{"formula": "coincidence interface of Si-terminated CoSi2(111) with N-terminated wurtzite AlN(000-1)", "case": "domain-matched at 9:13 surface unit cells, 13.9° twist, AlN carrying strains of 0.7% and 0.7%", "xc": "r2SCAN meta-GGA", "remark": "an idealized interface", "closest approach of Co and Al atoms across the interface [Å]": 2.85, "closest approach of Co and N atoms across the interface [Å]": 2.10, "closest approach of Si and Al atoms across the interface [Å]": 2.71, "closest approach of Si and N atoms across the interface [Å]": 1.81}